Q: What does DFT-HSE06 give for an aluminum–nitrogen divacancy (V_Al–V_N) in wurtzite aluminium nitride (charge +3, spin 3/2, about Cs symmetry, nucleus: Al with 4 N at 1.87 to 1.88 Å, 1.88 Å from the atom with the most spin, mean of 2 alike) (remark: a state with opposed spins is lower; the ground state is unsure)?
A: The quadrupole coupling constant CQ(²⁷Al) is -2.39 MHz, the η_EFG is 0.43, the Voronoi atomic spin population ρ is 0.002 electrons, the s-orbital spin population in the atom's PAW sphere is -0.003 electrons, the p-orbital spin population in the atom's PAW sphere is -0.005 electrons and the d contribution to the site's PAW-sphere spin magnetisation is 0.005 electrons.

Task: estimate the r2SCAN on HSE06 geometries result for the oxygen vacancy (V_O) in theta-aluminium oxide (charge +1, spin 1/2, on the O site with 3 Al at a mean 1.83 Å, about Cs symmetry, nucleus: Al with 3 O at 1.74 to 1.77 Å, with the most spin) (remark: this charge is never the stable one).
Answer: quadrupole coupling constant CQ(²⁷Al) 9.75 MHz and Voronoi atomic spin population ρ 0.421 electrons